Calculated properties

the protolytic cleavage of a ligand from RuCl4 by CH3CH(CH3)OH yielding Ru(CH3CH(CH3)O)Cl3 and HCl in the gas phase was studied in ωB97M-V//ωB97X-D3(BJ) (remark: this method missed its lab check on transition metals' reaction enthalpies; a ground state's spin is unsure), where its ΔH of reaction at 298 K equals 6.6 kJ mol⁻¹, its Gibbs free energy change for the reaction at 100 °C and 1 bar equals 16.0 kJ mol⁻¹, its Gibbs free energy change for the reaction at 200 °C and 1 bar equals 18.7 kJ mol⁻¹, its Gibbs free energy change for the reaction at 300 °C and 1 bar equals 21.2 kJ mol⁻¹ and its Gibbs free energy change for the reaction at 400 °C and 1 bar equals 23.6 kJ mol⁻¹.
Within r2SCAN-D4//ωB97X-D3(BJ), the gas-phase reaction Al(C$_{2}$H$_{5}$)$_{3}$ + CH$_{3}$CH$_{2}$OH → Al(CH$_{3}$CH$_{2}$O)(C$_{2}$H$_{5}$)$_{2}$ + C$_{2}$H$_{6}$ is found to have a ΔH of reaction at 298 K of -158.2 kJ mol⁻¹.
the abstraction Nb(CH$_{3}$O)$_{5}$(g) + OH(g) → Nb(CH$_{3}$O)$_{4}$(HCHO)(g) + H$_{2}$O(g) was studied in ωB97M-V//ωB97X-D3(BJ) (remark: this method missed its lab check on transition metals' reaction enthalpies), where its ΔH of reaction at 298 K equals -103.0 kJ mol⁻¹, its Gibbs free energy change for the reaction at 100 °C and 1 bar equals -108.5 kJ mol⁻¹, its Gibbs free energy change for the reaction at 200 °C and 1 bar equals -110.1 kJ mol⁻¹, its Gibbs free energy change for the reaction at 300 °C and 1 bar equals -111.8 kJ mol⁻¹ and its Gibbs free energy change for the reaction at 400 °C and 1 bar equals -113.6 kJ mol⁻¹.
the metathesis reaction BBr$_{3}$ + Al(C$_{2}$H$_{5}$)$_{3}$ → BBr$_{2}$CH$_{2}$CH$_{3}$ + Al(C$_{2}$H$_{5}$)$_{2}$Br in the gas phase was studied in r2SCAN-D4//ωB97X-D3(BJ) (remark: not checked against measurements), where its ΔH of reaction at 298 K equals -137.5 kJ mol⁻¹.
Within r2SCAN-D4//ωB97X-D3(BJ), the gas-phase abstraction TaH3Cp2 + CH3 → TaH2Cp2 + CH4 (remark: the same calculation in ωB97M-V missed its lab check on transition metals' reaction enthalpies; strong spin-orbit coupling is left out) is found to have a ΔH of reaction at 298 K of -159.8 kJ mol⁻¹.
the gas-phase protolysis SiH(N(CH3)2)3 + HCOOH → SiH(N(CH3)2)2(OCHO) + HN(CH3)2 was studied in ωB97M-V//ωB97X-D3(BJ), where its ΔH of reaction at 298 K equals -40.7 kJ mol⁻¹, its Gibbs free energy change for the reaction at 100 °C and 1 bar equals -44.6 kJ mol⁻¹, its Gibbs free energy change for the reaction at 200 °C and 1 bar equals -45.8 kJ mol⁻¹, its Gibbs free energy change for the reaction at 300 °C and 1 bar equals -46.9 kJ mol⁻¹ and its Gibbs free energy change for the reaction at 400 °C and 1 bar equals -48.1 kJ mol⁻¹.
the gas-phase abstraction Al(C2H5)3 + O → Al(CH3CH)(C2H5)2 + OH was studied in PW6B95-D3(BJ)//ωB97X-D3(BJ), where its ΔH of reaction at 298 K equals -44.6 kJ mol⁻¹.
the gas-phase silylation Ni(tmeda)Cl2 + SiH2Cl2 → Ni(SiHCl2)(tmeda)Cl + HCl (tmeda: tetramethylethylenediamine) was studied in PBE0-D3(BJ)//ωB97X-D3(BJ) (remark: not checked against measurements), where its ΔH of reaction at 298 K equals 94.3 kJ mol⁻¹.
gas-phase H$_{2}$S activation by W(CO)$_{5}$ through oxidative addition to yield WH(SH)(CO)$_{5}$ was studied in PW6B95-D3(BJ)//ωB97X-D3(BJ) (remark: the same calculation in ωB97M-V missed its lab check on transition metals' reaction enthalpies; the path may end in a higher isomer of the product), where its ΔH of reaction at 298 K equals -67.2 kJ mol⁻¹.
Within PBE0-D3(BJ)//ωB97X-D3(BJ), the gas-phase abstraction Pt(CH3)2(cod) + F → Pt(cyclo[CH2CH2CHCHCH2CHCHCH])(CH3)2 + HF (cod: 1,5-cyclooctadiene) (remark: the same calculation in ωB97M-V missed its lab check on transition metals' reaction enthalpies) is found to have a ΔH of reaction at 298 K of -190.5 kJ mol⁻¹.
gas-phase SiH$_{4}$ activation by Ir(CH$_{2}$CHCH$_{2}$)(CO)$_{3}$ through oxidative addition to yield IrH(CH$_{2}$CHCH$_{2}$)(SiH$_{3}$)(CO)$_{3}$ was studied in r2SCAN-D4//ωB97X-D3(BJ) (remark: the same calculation in ωB97M-V missed its lab check on transition metals' reaction enthalpies), where its ΔH of reaction at 298 K equals -32.9 kJ mol⁻¹.
Within r2SCAN-D4//ωB97X-D3(BJ), the ligand redistribution IrCl3(g) + Al(C2H5)3(g) → Ir(C2H5)Cl2(g) + Al(C2H5)2Cl(g) (remark: not checked against measurements; a species has a lower, rearranged form; strong spin-orbit coupling is left out) is found to have a ΔH of reaction at 298 K of -188.6 kJ mol⁻¹.
the gas-phase reaction Si(CH$_{3}$)$_{2}$(OCH$_{3}$)$_{2}$ + CH$_{3}$OH → Si(CH$_{3}$)(OCH$_{3}$)$_{3}$ + CH$_{4}$ was studied in PBE0-D3(BJ)//ωB97X-D3(BJ), where its ΔH of reaction at 298 K equals -109.0 kJ mol⁻¹.
Within PBE0-D3(BJ)//ωB97X-D3(BJ), the gas-phase reaction ScCl$_{2}$I + HI → ScClI$_{2}$ + HCl (remark: the same calculation in ωB97M-V missed its lab check on transition metals' reaction enthalpies) is found to have a ΔH of reaction at 298 K of 8.6 kJ mol⁻¹.
Within PBE0-D3(BJ)//ωB97X-D3(BJ), the gas-phase reaction TaH$_{3}$Cl$_{2}$ + H$_{2}$ → TaH$_{4}$Cl + HCl (remark: the same calculation in ωB97M-V missed its lab check on transition metals' reaction enthalpies) is found to have a ΔH of reaction at 298 K of 197.0 kJ mol⁻¹.
Within r2SCAN-D4//ωB97X-D3(BJ), the gas-phase ligand exchange SiH2(CH3)(N(CH3)2) + BH3 → SiH3N(CH3)2 + BH2CH3 (remark: not checked against measurements) is found to have a ΔH of reaction at 298 K of -11.8 kJ mol⁻¹.
Within PW6B95-D3(BJ)//ωB97X-D3(BJ), the gas-phase ligand exchange CoCl2 + SiH3N(CH3)2 → Co(N(CH3)2)Cl + SiH3Cl (remark: not checked against measurements) is found to have a ΔH of reaction at 298 K of 36.0 kJ mol⁻¹.
the gas-phase protolysis SiHF2CH3 + HF → SiHF3 + CH4 was studied in ωB97M-V//ωB97X-D3(BJ), where its ΔH of reaction at 298 K equals -143.8 kJ mol⁻¹, its Gibbs free energy change for the reaction at 100 °C and 1 bar equals -138.1 kJ mol⁻¹, its Gibbs free energy change for the reaction at 200 °C and 1 bar equals -136.3 kJ mol⁻¹, its Gibbs free energy change for the reaction at 300 °C and 1 bar equals -134.2 kJ mol⁻¹ and its Gibbs free energy change for the reaction at 400 °C and 1 bar equals -131.9 kJ mol⁻¹.
Within PW6B95-D3(BJ)//ωB97X-D3(BJ), the gas-phase abstraction Al(CH3CH(CH3)O)(CH3)2 + O → Al(CH3CH(CH3)O)(CH2)(CH3) + OH is found to have a ΔH of reaction at 298 K of -13.4 kJ mol⁻¹.
Within CCSD(T)//ωB97X-D3(BJ), the gas-phase protolysis AlHCl2 + H2 → AlH2Cl + HCl is found to have a ΔH of reaction at 298 K of 145.7 kJ mol⁻¹.
Within CCSD(T)//ωB97X-D3(BJ), the metathesis reaction NbHF$_{4}$ + SiH$_{4}$ → NbH$_{2}$F$_{3}$ + SiH$_{3}$F in the gas phase (remark: not checked against measurements) is found to have a ΔH of reaction at 298 K of 48.0 kJ mol⁻¹.
the metathesis reaction CrO$_{2}$Cl$_{2}$ + SiH$_{2}$I$_{2}$ → CrO$_{2}$ClI + SiH$_{2}$ClI in the gas phase was studied in ωB97M-V//ωB97X-D3(BJ) (remark: not checked against measurements), where its ΔH of reaction at 298 K equals -25.0 kJ mol⁻¹, its Gibbs free energy change for the reaction at 100 °C and 1 bar equals -29.9 kJ mol⁻¹, its Gibbs free energy change for the reaction at 200 °C and 1 bar equals -31.3 kJ mol⁻¹, its Gibbs free energy change for the reaction at 300 °C and 1 bar equals -32.7 kJ mol⁻¹ and its Gibbs free energy change for the reaction at 400 °C and 1 bar equals -34.1 kJ mol⁻¹.
the metathesis reaction ScCl$_{3}$ + In(CH$_{3}$)$_{3}$ → Sc(CH$_{3}$)Cl$_{2}$ + In(CH$_{3}$)$_{2}$Cl in the gas phase was studied in CCSD(T)//ωB97X-D3(BJ) (remark: not checked against measurements), where its ΔH of reaction at 298 K equals 59.2 kJ mol⁻¹.
Within CCSD(T)//ωB97X-D3(BJ), the gas-phase protonolysis of the In–Cp bond in CpIn by HI, giving InI + CpH is found to have a ΔH of reaction at 298 K of -36.4 kJ mol⁻¹.